DFT results

## pristine Cu(111), surface Cu atom (bonded to 9 Cu, and to O of the adsorbate; 0.1 Å above the adsorbate-free surface's top heavy atom; one of 3 alike) beside intact adsorbed Ti(OiPr)4, coverage = 0.67/nm2
r2SCAN ΔSCF on r2SCAN+rVV10 geometries results
remark: its lab check passed, but had no case like this
binding energy of the Cu 2p3/2 photoemission line (zero at the Fermi level, calibrated using one measured line): 932.55 eV
Cu 2p3/2 CLS relative to the substrate component: -0.25 eV
Cu 2p3/2 initial-state shift vs. the substrate line: -0.32 eV
final-state contribution to the Cu 2p3/2 core-level shift relative to the substrate peak: 0.07 eV